- Ag₂BaS₂ [P-3m1], element: Ag, temperature: 600, vacancies: 0: PET-MAD corrected by r2SCAN+rVV10, by classical dynamics activation energy for Ag diffusion in the perfect crystal from MD with a DFT-corrected potential 0.23 eV